compound	space group	method	result
C8 Cs1 Te1	Pmmm	r2SCAN+rVV10	crystallographic density Dx 2.46 g/cm^3; ΔE vs. competing phases 84 meV/atom; cohesive energy Ec 6.63 eV atom⁻¹; total density of states (TDOS) at EF 0.11 per eV per atom
KAlO2	I-42d	DFT (r2SCAN)	crystallographic density Dx 2.84 g/cm^3; cohesive energy Ec 5.34 eV atom⁻¹
Ir5Pd2	R-3m	DFT (r2SCAN)	crystallographic density Dx 19.39 g/cm^3; ΔE vs. competing phases 26 meV/atom; cohesive energy Ec 6.23 eV atom⁻¹; total density of states (TDOS) at EF 1.11 per eV per atom
Al1 Co1 Ru1 Si1	P2_1	DFT (r2SCAN)	crystallographic density Dx 7.20 g/cm^3; ΔE vs. competing phases 128 meV/atom; cohesive energy Ec 5.33 eV atom⁻¹; total density of states (TDOS) at EF 0.34 per eV per atom
MgCu2Si2	I4/mmm	DFT (r2SCAN)	crystallographic density Dx 4.63 g/cm^3; cohesive energy Ec 3.85 eV atom⁻¹; total density of states (TDOS) at EF 0.32 per eV per atom
Al1 As1 Mg1 Te1	Pca2_1	r2SCAN+rVV10	crystallographic density Dx 3.85 g/cm^3; ΔE vs. competing phases 67 meV/atom; cohesive energy Ec 3.53 eV atom⁻¹
Ge3 Mg1 Ni5	P6_3/mcm	DFT (r2SCAN)	crystallographic density Dx 7.98 g/cm^3; cohesive energy Ec 4.24 eV atom⁻¹; total density of states (TDOS) at EF 0.541 per eV per atom
Bi1 La1 O3	R3c	DFT (r2SCAN)	crystallographic density Dx 7.68 g/cm^3; ΔE vs. competing phases 83 meV/atom; cohesive energy Ec 5.40 eV atom⁻¹
Ca2 O3 Sr1	P-3m1	DFT (r2SCAN)	crystallographic density Dx 4.02 g/cm^3; ΔE vs. competing phases 25 meV/atom; cohesive energy Ec 5.53 eV atom⁻¹
InAlSeS	C2/c	DFT (r2SCAN)	crystallographic density Dx 3.83 g/cm^3; ΔE vs. competing phases 58 meV/atom; cohesive energy Ec 3.74 eV atom⁻¹
C19 Lu12 V8	R-3m	DFT (r2SCAN)	crystallographic density Dx 9.45 g/cm^3; ΔE vs. competing phases 10 meV/atom; cohesive energy Ec 6.56 eV atom⁻¹; total density of states (TDOS) at EF 0.30 per eV per atom
P20 S3	Pc	r2SCAN+rVV10	crystallographic density Dx 2.46 g/cm^3; ΔE vs. competing phases 36 meV/atom; cohesive energy Ec 3.50 eV atom⁻¹